First-principles data

orthorhombic MgCd2Se2S in Cmc21 | DD-RSH-CAM with spin-orbit coupling | calculated electronic band gap: 3.03 eV
cubic MgWOsZn (331) in F-43m | r2SCAN | E_surf: 2.13 J/m^2
CsScS2 in P3121 | HSE06 | calculated electronic band gap: 3.65 eV
orthorhombic Lu2BeO4 in Pnma | r2SCAN | bulk modulus K: 135 GPa
tetragonal AuAl3As2Te2 in P-4m2 | r2SCAN+rVV10 | volumetric mass density: 5.44 g cm⁻³ | energy relative to competing phases: 57 meV atom⁻¹ | E_coh: 3.69 eV per atom
GeV2MoO10 in P21, element: Li | r2SCAN+U | Li insertion capacity: 61 mAh/g
Zr2Pb in P63/mmc, (10-10) surface | r2SCAN | E_surf: 1.43 J/m^2
orthorhombic KMn5Ge3 in Cmcm | r2SCAN | shear elastic modulus: 37 GPa | E: 89 GPa
La3ThO6I in C2/m | r2SCAN | calculated electronic band gap: 3.58 eV
orthorhombic SrCu2O2 in Immm | HSE06 | calculated min. direct gap: 2.66 eV | calculated band-gap energy (incl. SOC): 2.55 eV [expt.: SrCu2O2 (I41/amd): band gap 3.2 eV (p-type); SrCu2O2 (phase not stated): band gap 3.3 eV (direct)]
cubic SrCa3Se4 in Pm-3m | r2SCAN+rVV10 | volumetric mass density: 4.02 g cm⁻³ | energy relative to competing phases: 23 meV atom⁻¹ | E_coh: 4.75 eV per atom
CuTaSe2 in P63mc | r2SCAN+rVV10 | magnetic moment: 0.00 Bohr magnetons per atom
monoclinic Mg3Cd5Hf4O16 in C2 | r2SCAN+rVV10 | magnetic moment: 0.00 Bohr magnetons per atom
orthorhombic Mg3B2N4 (001) in Ccce | r2SCAN | E_surf: 1.06 J/m^2
orthorhombic PoO(TeO3) in Pnma | HSE06 | HSE06 conduction-band complexity factor: 4.7 | smallest principal electron effective mass (HSE06): 0.34 m0 | m_e* (HSE06, heaviest direction): 1.98 m0 | minimum same-k energy spacing from the lowest conduction band to the next near the conduction band minimum in HSE06: 0.00 eV | assured electron complexity factor (HSE06): 4.7 | assured electron density-of-states effective mass (HSE06): 1.80 m0
MnCr3O6 in P21 | r2SCAN+U | volume per atom: 9.8 Å3/atom